{"formula": "Ba7H12I2", "sg": "P-6", "xc": "r2SCAN", "formation enthalpy [eV/atom]": -0.9}
{"formula": "HfMg3Zn4", "sg": "I4/mmm", "xc": "r2SCAN", "Zn quadrupolar coupling constant C_Q (absolute value) [MHz]": 8.19, "max. NQR freq. (Zn) [MHz]": 2.25}
{"formula": "CaK3O8V2", "sg": "C2/m", "xc": "r2SCAN", "V_zz(Ca) [×10²¹ V/m²]": -1.76, "quadrupole asymmetry parameter for calcium": 0.31, "Ca quadrupolar coupling constant C_Q (absolute value) [MHz]": 1.74, "max. NQR freq. (Ca) [MHz]": 0.369, "V_zz(V) [×10²¹ V/m²]": 1.26, "quadrupole asymmetry parameter for vanadium": 0.13}
{"formula": "Cl4Cs2F2Os", "sg": "I4/mmm", "xc": "r2SCAN+rVV10", "energy above the hull (EAH) [meV atom⁻¹]": 5, "cohesive energy of the solid [eV/atom]": 3.80, "theoretical density [g/cm3]": 4.31, "heat of formation with spin-orbit effects included [eV/atom]": -1.888}
{"formula": "GeRu2SiTh", "sg": "I4mm", "xc": "r2SCAN", "number of electrons in occupied 6d states per Th atom": 2.6, "E_F-referenced center of mass of the occupied Th 6d partial DOS [eV]": -2.91, "number of electrons in occupied 5f states per Th atom": 0.5, "E_F-referenced center of mass of the occupied Th 5f partial DOS [eV]": -2.01, "number of electrons in occupied 4d states per Ru atom": 7.5, "E_F-referenced center of mass of the occupied Ru 4d partial DOS [eV]": -2.54}
{"formula": "AuInSe2", "sg": "C2", "xc": "r2SCAN+rVV10", "valence-band hole effective mass at an angle of 8° to the reciprocal axis a* [m₀]": 0.84, "hole effective mass at 8° from the c axis [m₀]": 1.6, "hole eff. mass (b direction) [m₀]": 4.6}
{"formula": "La2Pt9Sr", "sg": "R-3m", "xc": "r2SCAN", "number of electrons in occupied 5d states per La atom": 2.1, "E_F-referenced center of mass of the occupied La 5d partial DOS [eV]": -3.49, "number of electrons in occupied 4f states per La atom": 0.2, "E_F-referenced center of mass of the occupied La 4f partial DOS [eV]": -2.59, "number of electrons in occupied 5d states per Pt atom": 9.0, "E_F-referenced center of mass of the occupied Pt 5d partial DOS [eV]": -3.35}
{"formula": "LuHS", "sg": "P-6m2", "xc": "r2SCAN shifted to the HSE06 gap", "calculated optical absorption onset relative to E_g [eV]": 0.68, "threshold energy for direct absorption of 10 per micrometer [eV]": 4.01, "absorption coefficient at 589 nm from direct transitions [per μm]": 0.00, "ideal PCE at 0.5 μm absorber thickness (direct transitions only) [%]": 3.4}
{"formula": "IrLa4Pt", "sg": "C2/c", "xc": "r2SCAN", "formation enthalpy [eV/atom]": -0.8}
{"formula": "Ga4Sc", "sg": "Imma", "xc": "r2SCAN", "V/N [A^3/atom]": 17}
{"formula": "C18H20N2Se2", "sg": "P-1", "xc": "r2SCAN+rVV10", "average C Bader charge [e]": 0.05, "average H Bader charge [e]": 0.04, "average N Bader charge [e]": -1.26, "average Se Bader charge [e]": 0.34}
{"formula": "MnCoP2", "sg": "P21/m", "xc": "HSE06", "calculated band gap [eV]": 0.0}
{"formula": "lead(IV) oxide", "sg": "Pnma", "xc": "GW (G0W0@HSE06)", "calculated band gap [eV]": 0.6, "experimental value": "PbO2 (β, P42/mnm): optical gap = 1.7 eV"}
{"formula": "MnCr2Te4", "sg": "Fd-3m", "xc": "r2SCAN+rVV10", "mean Bader atomic volume of manganese [Å^3]": 17.1, "mean Bader atomic volume of chromium [Å^3]": 12.4, "mean Bader atomic volume of tellurium [Å^3]": 36.6}
{"formula": "InGa12Al6", "sg": "R-3m", "xc": "r2SCAN", "V_zz(In) [×10²¹ V/m²]": -9.73, "quadrupole asymmetry parameter for indium": 0.00, "In quadrupolar coupling constant C_Q (absolute value) [MHz]": 182, "max. NQR freq. (In) [MHz]": 30.3, "V_zz(Al) [×10²¹ V/m²]": 0.66, "quadrupole asymmetry parameter for aluminum": 0.84}
{"formula": "BaPd2Si", "sg": "Pmmn", "xc": "r2SCAN", "unscreened intraband plasma energy [eV]": 4.01, "lowest principal unscreened plasma frequency [eV]": 1.18, "energy of the lowest-lying plasmon [eV]": 10.76, "−ε_1/ε_2 at 633 nm": 0.23, "percentage of solar radiation absorbed by an opaque slab [%]": 45, "visible transmittance T_vis at a film thickness of 10 nm [%]": 40}
{"formula": "F11GdZr2", "sg": "Ibam", "xc": "r2SCAN", "number of electrons in occupied 2p states per F atom": 5.5, "occupied F 2p band center relative to the valence band maximum [eV]": -1.57}
{"formula": "CN4O3Sc8", "sg": "R-3m", "xc": "r2SCAN", "number of electrons in occupied 3d states per Sc atom": 1.5, "E_F-referenced center of mass of the occupied Sc 3d partial DOS [eV]": -4.09, "number of electrons in occupied 2p states per C atom": 3.5, "E_F-referenced center of mass of the occupied C 2p partial DOS [eV]": -2.52, "number of electrons in occupied 2p states per O atom": 5.0, "E_F-referenced center of mass of the occupied O 2p partial DOS [eV]": -6.42}
{"formula": "K3MnSc3Se8", "sg": "R-3m", "xc": "r2SCAN+rVV10", "m_e* [m₀]": 0.87}
{"formula": "GaMg3Rh2", "sg": "Fd-3m", "xc": "r2SCAN", "mean Bader atomic volume of magnesium [Å^3]": 7.1, "mean Bader atomic volume of rhodium [Å^3]": 32.1, "mean Bader atomic volume of gallium [Å^3]": 14.5}
{"formula": "Sr2CuReN4", "sg": "P21/m", "xc": "r2SCAN", "effective mass of electrons at an angle of 2° to the crystallographic c axis [m₀]": 0.36, "conduction-band effective mass along b [m₀]": 0.50, "effective mass of electrons at an angle of 2° to the normal of the (100) plane [m₀]": 3.8}
{"formula": "B2CoNiSc", "sg": "I-4m2", "xc": "r2SCAN", "number of electrons in occupied 3d states per Sc atom": 1.8, "E_F-referenced center of mass of the occupied Sc 3d partial DOS [eV]": -2.99, "number of electrons in occupied 3d states per Co atom": 7.8, "E_F-referenced center of mass of the occupied Co 3d partial DOS [eV]": -2.27, "number of electrons in occupied 3d states per Ni atom": 8.7, "E_F-referenced center of mass of the occupied Ni 3d partial DOS [eV]": -2.97}
{"formula": "PS2SeZn", "sg": "C2/m", "xc": "r2SCAN+rVV10", "energy above the hull (EAH) [meV atom⁻¹]": 5, "cohesive energy of the solid [eV/atom]": 3.29, "theoretical density [g/cm3]": 3.78}
{"formula": "Cl6InMgRb", "sg": "P312", "xc": "r2SCAN+rVV10", "calculated smallest direct band-gap energy E_g,dir [eV]": 4.54}